According to HSEsol, Mn4YLaSi4 [P4/mmm] has a density of states within about 0.4 eV of the Fermi energy of 0.284 states/eV per atom, a DOS spin polarization near EF of -32.86 % and a highest spin moment of any atom of 4.075 μ_B.

At the DFT-r2SCAN level, the (001) surface plane of Ga3ZnHf3 [C2/m] (12.3 Å thick layer) shows a surface formation energy of 2.0 J/m^2.

According to DFT-PBEsol, a (001) film of Sn2Ag2Ba3 (approximately 8 Å thick, indexed in the ordered unit cell, with Si on the outermost Sn sites) has a WF of 2.4 eV.

At the r²SCAN+D3(BJ)-ATM level, a neutral Ti vacancy (5-fold site) in BaTi4O6 [P4/mmm] (33-atom cell, from the pure elements) shows an E_form of 3.9 eV.

According to r²SCAN+D3(BJ)+SOC, B substituting for C (next to 2 Hf and 4 Ta) in Ta4HfC5 [I4/m] (sublattice concentration 1/15) has a density of states within about 0.4 eV of the Fermi energy of 0.281 states/eV per atom.

According to DFT-HSE06, the (001) surface of La2Au4Ag3 [Fmmm] (14.5 Å film) (remark: doubtful) has a density of states within about 0.2 eV of the Fermi energy of 0.385 states/eV per atom.

At the DFT (LDA) level, the (100) surface plane of CaRb2Br4 [C2/m] (12.2 Å thick layer) shows a conduction band minimum below the vacuum level of 2.2 eV.

At the DFT-PBEsol level, the (10-10) surface plane of Pd2YSb [P63/mmc] (11.7 Å thick layer) shows a WF of 3.6 eV.

According to DFT (LDA), the (110) surface plane of PdRu4Si5 [P4/mmm] (8.3 Å thick layer) (remark: doubtful: it includes the strain energy of another functional's geometry) has a surface formation energy of 1.7 J/m^2.

At the PBEsol+DMFT level, PdRh6Cr [P4/mmm] shows a largest persistent d-electron local moment in the paramagnet of 1.297 μ_B, a maximum instantaneous local moment of a d shell of 2.502 μ_B and a ratio of the quasiparticle effective mass to the band mass of 1.507.

According to DFT-HSE06, the (100) surface of MnAu2Ag [I-4m2] (6.0 Å film) has a WF of 4.4 eV.

At the DFT-HSE06 level, Al2Sc6N [Fm-3m] shows a calculated band gap of 0.0 eV.

At the DFT-PBEsol level, the (110) surface plane of Cu2RhMg3 [P4/mmm] (4.4 Å thick layer) shows a calculated band gap of 0.0 eV.

According to HISS+SOC, the (11-20) surface plane of PtB [P-3m1] (6.1 Å thick layer) (remark: doubtful: it includes the strain energy of another functional's geometry) has a surface formation energy of 2.0 J/m^2.

At the DFT-HSE06 level, a (110) film of IrFe4 (~9 Å slab cut parallel to {310} of the cubic parent structure, with Ru occupying the outermost Fe sites) shows a calculated band gap of 0.0 eV.

According to r²SCAN+SOC, a neutral Ag-on-Cu antisite (next to 12 Cu) in Ag4Cu3 [R-3m] (28-atom cell, Ag-rich) (remark: doubtful: it includes the strain energy of another functional's geometry) has an E_form of 0.2 eV.

According to DFT-HSE06, the (100) surface plane of Cu3Rh [I4/mmm] (7.3 Å thick layer) has a calculated band gap of 0.0 eV.

At the DFT-r2SCAN level, Ti substituting for Ta (14-fold site) in Ta3W2Mo4 [P-3m1] (1 in 12) shows a density of states within about 0.4 eV of the Fermi energy of 0.521 states/eV per atom.

According to r²SCAN+D3(BJ), a neutral interstitial H atom in ordered Mg0.4Cd0.2Zn0.4O [R-3m] (40 atoms per supercell, pure elements as reference) has an E_form of 2.4 eV.

At the optB88-vdW level, the (100) surface plane of AgIrGe2 [Pmn21] (5.5 Å thick layer) shows a calculated band gap of 0.0 eV.

According to DFT-HSE06, TiKPSe5 [C2/m] has a calculated direct gap Eg,dir of 1.940 eV.

At the r²SCAN+rVV10 level, AuFeLa3 [C2/m] shows a density of states within about 0.2 eV of the Fermi energy of 0.914 states/eV per atom, a DOS spin polarization near EF of -13.64 % and a highest spin moment of any atom of 2.471 μ_B.

According to DFT (LDA), a neutral Hf self-interstitial in Bi2Ni2HfMg [Fdd2] (periodic cell with 24 atoms) has a calculated electronic gap between occupied and empty levels of 0.000 eV.

At the DFT-HSE06 level, a neutral C interstitial in Nb4Cr4CN3 [Amm2] (24-atom cell) shows a density of states within about 0.4 eV of the Fermi energy of 0.278 states/eV per atom.

At the r²SCAN+rVV10 level, Ni4PtPdB2 [Amm2] shows an E_f of -0.2 eV/atom.

According to DFT-PBEsol, AlB3As4 [R3m] has an atomic volume of 16 Å³ per atom.

At the DFT-r2SCAN level, MoSnSe4 [Cm] shows a density of states within about 0.2 eV of the Fermi energy of 0.412 states/eV per atom.

According to mBEEF, a neutral Sr-on-Ca antisite defect in ordered Sr0.5Ca0.5Ga2 [F-43m] (48 atoms per supercell, pure elements as reference) (remark: doubtful: it includes the strain energy of another functional's geometry) has an E_form of 0.0 eV.

At the DFT-HSE06 level, K substituting for Cs in Zn2Mg2CsAs3 [P-4m2] (sublattice concentration 1/4) (remark: doubtful: it includes the strain energy of another functional's geometry) shows a ΔE_sub of 0.2 eV.

According to PET-OMat-S (machine-learned potential), Mg2FeGa3 [Cmcm] has a frequency of the lowest Γ-point optical mode (negative values denote imaginary frequencies) of 63.80 cm^-1.

According to GAM, As substituting for Te (site 1 of 2) in Mg3Zn3Se4Te2 [P3m1] (1 in 6) (remark: doubtful) has a total magnetic moment per cell of 0.361 μ_B and a highest spin moment of any atom of 0.066 μ_B.

At the DFT (LDA) level, a neutral Ti monovacancy (next to 6 Al and 6 Ti) in Al3CuTi2 [P3m1] (24 atoms per supercell, pure elements as reference) (remark: doubtful: it includes the strain energy of another functional's geometry) shows an E_form of 2.6 eV.